DFT results

r2SCAN on HSE06 geometries predicts that a B dopant on an Al site neighboring a Si dopant on an Al site in 2H-AlN (charge 0, spin 1/2, about C1 symmetry, nucleus: Al with 4 N at 1.89 to 1.92 Å, 3.11 Å from the atom with the most spin) has a ²⁷Al quadrupolar coupling constant of 2.01 MHz and a N↑ − N↓ in the atom's Voronoi cell of 0.014 electrons.
HSE06 predicts that a Hf dopant on an Al site neighboring an interstitial H atom in theta-Al2O3 (C2/m) (charge +1, spin 1/2, on the Al site with 6 O at a mean 1.93 Å, about Cs symmetry, nucleus: Al with 6 O at 1.82 to 2.02 Å, 4.09 Å from the atom with the most spin, mean of 2 alike) (remark: this charge is never the stable one) has a ²⁷Al quadrupolar coupling constant of -4.57 MHz, a η of 0.23, a N↑ − N↓ in the atom's Voronoi cell of 0.009 electrons, a Ns↑ − Ns↓ in the atom's PAW sphere of 0.005 electrons, a local p-channel spin population (PAW-sphere projection) of 0.004 electrons and an atomic d spin population ρd (PAW sphere) of 0.001 electrons.